{"formula": "α-tin monoxide", "observed": "smallest direct gap 2.5 eV", "xc": "LDA", "calculated smallest direct gap [eV]": 1.904}
{"formula": "PbGe₂SiO₈", "sg": "P3m1", "xc": "PBE", "calculated smallest direct gap [eV]": 1.399}